Simulation summary

We ran r2SCAN+SOC on the MgCd3STe3(11-20) surface (R3m) (6.7 Å thick film) (remark: doubtful: it includes the strain energy of another functional's geometry) and found that its surface energy is 0.32 J/m².
When the Sr_Ca defect in CaPdCuZn (R3m) (site fraction 1/8) is calculated with r²SCAN, the lattice constant a is 4.295 Å, the lattice constant c is 14.84 Å, the mean distance from the doped site to its 14 nearest neighbours is 3.330 Å and the change in volume per atom is 1.396 %.
We ran r²SCAN on the Sc5Zn4Al(101) surface (P4/mmm) (9.7 Å thick film) and found that its work function is 3.65 eV.
When the Ca4Ag2ZnGa(11-20) surface (R-3m) (10.3 Å thick film) is calculated with r²SCAN, the density of states within about 0.2 eV of the Fermi level is 0.672 states/eV per atom.